DFT results

| Compound | Symmetry | Case | Theory | Remark | Result |
|---|---|---|---|---|---|
| the aqueous cleavage of the Si-N bond of Si(NHSiH3)2(OH)-NHSiH3 (a cluster model of silicon nitride) by water (helped by H3PO4) | - | 3 further explicit waters, etchant at 1 mol/L, an alternative to the lowest path found, associative path | LC-ωPBE-D3(BJ)/SMD//B3LYP-D4 | this method missed its lab check; ωB97M-V's Si-N barriers are far below those from measured etch rates | largest free energy barrier at 25 °C measured from the reactants or any preceding minimum 60.7 kJ mol⁻¹ |
| amorphous SiO2 with 1.4 free OH per nm² | - | etch step (*O)3Si(OH) + HF(g) → (*O)2SiF(OH) + *OH (HF breaking the Si-O back bond), at the Si that starts bonded to O at 1.62, O at 1.63, O at 1.65 and O at 1.66 Å, whose 1.66 Å bond breaks, 1.45 nm² cell | r2SCAN+rVV10 | one patch of a glass that a learned potential made; one site of one small amorphous model; the surface is metastable, as it has a lower form | Si-F distance at the transition state (a bond that the reaction forms) 2.13 Å; O-H distance at the transition state (a bond that the reaction forms) 1.25 Å; fluorine–hydrogen separation in the transition state for the bond that breaks 1.11 Å; silicon–oxygen separation in the transition state for the bond that breaks 1.84 Å; lower bound on the imaginary frequency of the transition state 469 1/cm |
| polar orthorhombic (Pca21) HfO2 with Al on 6.25% of the cation sites, compensating vacancies on 1.56% of the O sites and uncompensated vacancies on 1.56% of the O sites | - | stress-free, one quasi-random Hf30Al2O62 cell, uniform polarization reversal through the tetragonal structure | DFT (PBEsol) | not checked against measurements; the tetragonal structure is distorted | ΔE_sw (switching barrier) 75.4 meV per formula unit; total energy change on polarization reversal with the dopant configuration frozen 53.4 meV per formula unit; ½ΔP on switching, c-axis component 52.1 μC/cm2 |
| a-TiO₂ with an OH site density of 4.1 sites/nm² | - | reaction HfCl4 → HfCl3* + Cl*, 1.46 nm² supercell, gas pressure 10 Pa | transition-state theory on optB88-vdW//r2SCAN+rVV10 | r2SCAN+rVV10 missed its lab check on sticking probabilities; one patch of a glass that a learned potential made; other bonds change too; the product can fall back, so it assumes a further step that takes 1 s | log10 of the net rate per site in s⁻¹ at 150 °C, ignoring competing reactions -5.4; log10 of the net rate per site in s⁻¹ at 250 °C, ignoring competing reactions -4.5; log10 of the net rate per site in s⁻¹ at 350 °C, ignoring competing reactions -3.9; log10 of the net rate per site in s⁻¹ at 450 °C, ignoring competing reactions -4.3 |
| transition state of the gas-phase oxidative addition Ru(C2H5)Cp(CO) + SiH2Cl2 → Ru(SiH2Cl)(C2H5)CpCl(CO) | - | singlet PES | ωB97X-D3(BJ) | - | modulus of the imaginary frequency ω‡ 77 1/cm; net Hirshfeld charge on the first reactant moiety 0.10 e |
| Li₂PdSb | F4̄3m, no. 216 | DFT-r2SCAN optimised crystal structure | LAK | - | average carrier speed at the Fermi level 8.85 ×10⁵ m/s |
| amorphous Al2O3 on amorphous InGaZn4O7 | - | mean line of the regular O atoms inside the amorphous Al2O3 in a stack | HSE06 ΔSCF | one small model of the interface; includes this model's interface dipole | O 1s XPS peak shift towards higher binding energy from the average position inside the amorphous InGaZn₄O₇ 0.48 eV |
| the gas-phase dissociative electron attachment e⁻ + GeMe(NH2)3 → Ge(NH2)3⁻ + CH3 | - | - | ωB97M-V//ωB97X-D3(BJ) | not checked against measurements | 0 K thermochemical threshold energy 1.79 eV |
| gas-phase dissociative ionization e⁻ + CuCp(NH3) → Cu(NH3)⁺ + Cp + 2 e⁻ | - | - | PBE0-D3(BJ)//ωB97X-D3(BJ) | not checked against measurements | 0 K thermochemical threshold energy 8.95 eV |
| gas-phase protolysis Ti(N(CH3)2)4 + N2H4 → Ti(N(CH3)2)3(NH2NH) + HN(CH3)2 | - | - | PBE0-D3(BJ)//ωB97X-D3(BJ) | the same calculation in ωB97M-V missed its lab check on activation energies | enthalpy of activation at 298 K (singlet pathway, from separated reactants) 27.8 kJ mol⁻¹ |
| a-Al₂O₃ with an OH site density of 7.2 sites/nm² | - | reaction C6H6O3P* + H* → C6H6 + HO3P* at a full inhibitor layer of phenylphosphonic acid (bound by PhPO3H2 + OH* → PC6H6O3* + H2O; 3.6 per nm²), slab cell with a surface area of 1.11 nm² | optB88-vdW//r2SCAN+rVV10 | r2SCAN+rVV10 missed its lab check on layers' densities and losses; a higher saddle may lie on the way; one patch of a glass that a learned potential made; the slab has a lower form | activation energy E_a 2.78 eV |
| the second transition state in the aqueous oxidation of the Si-Ge bond of SiH(GeH3)2-GeH3 (a cluster model of SiGe) by HO2⁻ | - | 3 further explicit waters, etchant at 1 mol/L, multistep oxidation; at this point: Ge-O forms, Si-Ge breaks and O-O breaks | ωB97M-V/SMD//B3LYP-D4 | - | Si-Ge WBO (bond to leaving group) 0.66; charge of the central Si in Knizia's intrinsic atomic orbital scheme 0.55 e; net atomic charge of the leaving Ge from IAO population analysis 0.19 e |